First-principles data

At the DD-PBE0 on HSE06 geometries level, Al on Ga's site next to a vacancy of Ga in wurtzite GaN (P63mc) (charge -2, spin 1/2, about C1 symmetry, nucleus: Ga with 4 N at 1.92 to 1.97 Å, 1.92 Å from the atom with the most spin) (remark: the isotropic part lacks core polarization) shows a ⁶⁹Ga isotropic hyperfine coupling of -97.4 MHz and an axial hyperfine coupling constant b of ⁶⁹Ga (with A∥ = a + 2b) of 1.01 MHz.

At the DD-PBE0 on HSE06 geometries level, interstitial oxygen in beta-gallia (charge -1, spin 1/2, about Ci symmetry, nucleus: Ga with 5 O at 1.86 to 2.00 Å, 2.0 Å from the atom with the most spin, mean of 2 alike) (remark: this charge is never the stable one; the isotropic part lacks core polarization) shows a ⁶⁹Ga isotropic hyperfine coupling of -81.5 MHz and an axial hyperfine coupling constant b of ⁶⁹Ga (with A∥ = a + 2b) of -1.45 MHz.

According to DD-PBE0 on HSE06 geometries, the nitrogen interstitial in indium gallium zinc oxide (P2/m) (Ga and Zn ordered in rows, charge +1, spin 1, about Cs symmetry, nucleus: Ga with 5 O at 1.87 to 2.11 Å, 2.59 Å from the atom with the most spin) (remark: this charge is never the stable one; the isotropic part lacks core polarization) has a ⁶⁹Ga isotropic hyperfine coupling of 17.0 MHz and an axial hyperfine coupling constant b of ⁶⁹Ga (with A∥ = a + 2b) of 2.15 MHz.